MnW in #65 / LDA / net magnetic moment μ 0.60 μB/atom
NiTlRbO₂ in #66 / r²SCAN / net magnetic moment μ 0.42 μB/atom
Ruddlesden–Popper bilayer strontium ruthenate in #139 / PBEsol / net magnetic moment μ 0.29 μB/atom
Bi₂CoMn₄ in #140 / PBE / net magnetic moment μ 2.20 μB/atom
TiHf2NbO8 in Cmm2 / LDA / net magnetic moment μ 0.08 μB/atom
cobalt ferrite in #227, +1.5% biaxial strain in the (001) plane / PBEsol / net magnetic moment μ 0.71 μB/atom; vs observed: unstrained CoFe2O4 (spinel, Fd-3m): saturation moment per atom = 0.529 μB (0 K)
RbKMnF4 in I4mm, -1.5% biaxial strain in the (100) plane / PBE / net magnetic moment μ 0.71 μB/atom
Mn₄HfCaSi₄ in #12 / PBE / net magnetic moment μ 0.68 μB/atom
AlV₂Y₂Sb in #38 / PBEsol (remark: not the ground state) / net magnetic moment μ 0.54 μB/atom
HMnO2 in Pnma / PBE / net magnetic moment μ 0.00 μB/atom
ReSnS₃Se in #156, at 0.5 GPa / LDA / net magnetic moment μ 0.14 μB/atom
B-phase vanadium dioxide, -2% uniaxial strain along [100] / vdW-DF-cx / net magnetic moment μ 0.33 μB/atom
AlNi₂Ag in #156, -2.4% biaxial strain in the (10-10) plane / PBE / net magnetic moment μ 0.09 μB/atom
NiPtCo in #44, +2% biaxial strain in the (001) plane, other dimensions held / PBE / net magnetic moment μ 1.00 μB/atom
HfV in P-6m2, at 20 GPa / AM05 / net magnetic moment μ 0.00 μB/atom
hexagonal iron telluride, +0.5% uniaxial strain along [0001] / PBE+rVV10L / net magnetic moment μ 0.75 μB/atom